With DFT (LDA), we obtain for As2O5 (Fdd2) (+2.4% biaxial strain in the (100) plane) an elastic strain energy of 2.922 meV/atom and an average in-plane normal stress (+ tensile, − compressive) of 1.327 GPa. Calculations on ordered Ga₀.₂Al₀.₈Sb (No. 160) (biaxially strained by +0.75% in the (0001) plane) with PET-OMAD-S (machine-learned potential) yield an elastic strain energy of 1.128 meV/atom and an average in-plane normal stress (+ tensile, − compressive) of 0.817 GPa. Calculations on CaHfO₂F₂ (No. 160) (under uniaxial strain of -2.4% in the [11-20] direction, other dimensions fixed) with DFT (PBE) yield an elastic strain energy of 4.848 meV/atom and an applied uniaxial stress (σ > 0 for tension) of -5.353 GPa. Calculations on intermetallic MnFePd₃Ni₃ (No. 38) (biaxially strained by -1.5% in the (001) plane) with PET-OMat-S (machine-learned potential) yield an elastic strain energy of 3.871 meV/atom and an average in-plane normal stress (+ tensile, − compressive) of -3.275 GPa.